{"formula": "BaZrSe3", "sg": "I4/mcm", "xc": "r2SCAN", "remark": "doubtful: two programs disagree under PBEsol", "elastic Debye temperature [K]": 248.1}
{"formula": "La2SbSe", "sg": "Imma", "xc": "TM", "density of states within about 0.4 eV of the Fermi level [states/eV per atom]": 0.441}
{"formula": "Ba₅MgTe₅S", "sg": "Cm, monoclinic", "xc": "SCAN", "remark": "doubtful: it includes the strain energy of another functional's geometry", "energy of formation [eV per atom]": -1.84}
{"formula": "Bi₂O₅", "sg": "C2/c, monoclinic", "xc": "r2SCAN", "density [g/cm³]": 8.722, "mean distance to the nearest neighbour [Å]": 2.082, "lattice constant a [Å]": 13.50, "lattice constant b [Å]": 5.038, "lattice constant c [Å]": 5.764, "β of the conventional cell [°]": 104.6}
{"formula": "PdNi2Cd", "sg": "P4/mmm", "xc": "r2SCAN", "bulk modulus [GPa]": 157}
{"formula": "RhRu₆Pt", "sg": "P-6m2, hexagonal", "xc": "PBEsol", "bulk modulus [GPa]": 336}
{"formula": "LiOsBr₆", "sg": "R-3m, rhombohedral", "case": "at 1 GPa", "xc": "AM05", "volume [Å³ per atom]": 30.9}
{"formula": "SO₃ (sulfuric anhydride)", "sg": "P-42₁c, tetragonal", "case": "at 2 GPa", "xc": "rev-vdW-DF2", "mean electron mass [electron masses]": 0.76}